Computed values

## Ba4PdCu (P2/m)
r2SCAN+rVV10 results
magnitude of e²qQ/h at the Cu site: 6.52 MHz
highest NQR transition frequency for Cu: 3.39 MHz

## tetragonal BaCu4SeS2 (P4/mmm)
DFT (r2SCAN) results
magnitude of e²qQ/h at the S site: 2.41 MHz
highest NQR transition frequency for S: 1.21 MHz

## hexagonal ZrPtAl (P-62m)
DFT (r2SCAN) results
magnitude of e²qQ/h at the Al site: 2.09 MHz
highest NQR transition frequency for Al: 0.581 MHz

## tetragonal NiRhZnGe (I-4m2)
DFT (r2SCAN) results
magnitude of e²qQ/h at the Ge site: 19.0 MHz
highest NQR transition frequency for Ge: 3.17 MHz